Computed values

Calculations on gaseous SiH3(hmds) (name: (bis(trimethylsilyl)amino)silane) with ωB97M-V//ωB97X-D3(BJ) (remark: not checked against measurements) yield a vertical ionization energy of 8.86 eV and an adiabatic ionization energy of 8.32 eV.